- Mn at the fcc Rh Σ9 (114)[1-10] symmetric tilt GB, solute in place of a boundary-plane Rh atom, 1 per 1.23 nm²: r2SCAN (remark: this method missed its lab check) segregation energy from a substitutional site in bulk Rh (negative if bound) -0.13 eV
- fluorine at the coincidence-lattice interface of rhodium (111) with the titanium-terminated (111) face of TiN, on the most strongly compressed Rh site, 1.00 nm²/solute, 16:13 matched surface cells, rotated 13.9°, TiN strained by -0.4%/-0.4%: r2SCAN (remark: not checked against measurements; an idealized interface, with no sites tried inside the TiN) segregation energy from a substitutional site in bulk Rh (negative if bound) -0.64 eV